At the r²SCAN level, oxygen vacancy (V_O) in amorphous indium gallium zinc oxide with In:Ga:Zn = 2:1:1 (mean over O sites bonded to 4 In) (remark: a learned potential made the glass; not checked against measurements) shows a ΔE relative to the O-site average, q = +2 of -0.02 eV.
At the r²SCAN level, interstitial H in amorphous In-Ga oxide (In:Ga = 2:1) (mean over O sites bonded to 3 In + 1 Ga) (remark: a learned potential made the glass; not checked against measurements) shows a ΔE relative to the O-site average, q = +1 of 0.16 eV.
According to r²SCAN, an O vacancy in amorphous In-Ga-Zn oxide (In:Ga:Zn = 1:3:2) (mean over O sites bonded to 1 In + 2 Zn) (remark: a learned potential made the glass; not checked against measurements) has a ΔE relative to the O-site average, q = +2 of -0.33 eV.
According to r²SCAN, amorphous Ga₂O₃ with an O vacancy (mean over O sites bonded to 2 Ga) (remark: a learned potential made the glass; not checked against measurements) has a ΔE relative to the O-site average, q = +2 of -0.22 eV.
At the r²SCAN level, interstitial H in amorphous In-Ga-Zn oxide (In:Ga:Zn = 1:4:1) (mean over O sites bonded to 3 Ga) (remark: a learned potential made the glass; not checked against measurements) shows a ΔE relative to the O-site average, q = +1 of 0.09 eV.
According to r²SCAN, an O vacancy in amorphous In-Zn oxide (In:Zn = 1:1) (mean over O sites bonded to 1 In + 3 Zn) (remark: a learned potential made the glass; not checked against measurements) has a ΔE relative to the O-site average, q = +2 of 0.01 eV.
At the r²SCAN level, an O vacancy in amorphous In-Ga-Zn oxide (In:Ga:Zn = 3:2:1) (mean over O sites bonded to 3 Ga) (remark: a learned potential made the glass; not checked against measurements) shows a ΔE relative to the O-site average, q = +2 of 0.47 eV.
According to r²SCAN, interstitial H in amorphous In-Ga-Zn oxide (In:Ga:Zn = 4:2:3) (mean over O sites bonded to 3 In) (remark: a learned potential made the glass; not checked against measurements) has a ΔE relative to the O-site average, q = +1 of -0.18 eV.